ordered WS<sub>0.5</sub>Se<sub>1.5</sub> [P2/m], (001) plane strained biaxially by +1%
functional: GFN1-xTB (tight binding)
calculated minimum vertical band gap: 1.686 eV

Mg2Zn3O5 [Cm], -1.5% biaxial strain in the (001) plane, other dimensions held
functional: AM05
calculated minimum vertical band gap: 1.791 eV
observed: Zn0.6Mg0.4O (alloy, wurtzite, P63mc): optical gap 4.35 eV (film, 298 K, approximate, excitonic absorption edge, barrier layers, optical transmittance)